{"formula": "bare W(110)", "case": "reaction Si2Cl6 → Si2Cl5* + Cl* at a full inhibitor layer of butanethiol (bound by BuSH → C4H9* + S* + ½ H2; 2.7 per nm²), 1.48 nm² cell", "xc": "r2SCAN+rVV10", "remark": "an unconfirmed saddle", "Bader charge of the reacting W atom at the transition state [e]": 0.32, "Bader charge of the reacting Cl atom at the transition state [e]": -0.74, "Bader charge of the reacting Si atom at the transition state [e]": 2.04}
{"formula": "amorphous WO3 with 4.1 × 10¹⁴ OH/cm² (model of W native oxide)", "case": "reaction EtOH → OEt* + H* (by O-H scission; EtOH = ethanol), 1.46 nm² supercell", "xc": "r2SCAN+rVV10", "remark": "one patch of a glass that a learned potential made", "Bader charge of the reacting W atom at the transition state [e]": 3.01, "Bader charge of the reacting H atom at the transition state [e]": 0.63}